* hydroxylated (-111) surface of monoclinic HfO2 with 2.3 terminal and 2.3 bridging OH groups per nm², surface Hf atom (bonded to 6 O, and to N of the adsorbate; 1.5 Å below the adsorbate-free surface's top heavy atom) beside the adsorbed product of the step O-Ta(NtBu)(NEt2)2* + H2O → O-Ta(NtBu)(NEt2)(OH)* + HNEt2 (earlier: Ta(NtBu)(NEt2)3 binds at O-H and loses NEt2 as HNEt2), adsorbate coverage of 0.76 per nm²: r²SCAN on r²SCAN+rVV10 geometries (remark: the product may have lower forms) Q_Bader of Hf (ground state) 2.64 e, QTAIM charge of Hf in the presence of the core hole, including the hole's charge 2.75 e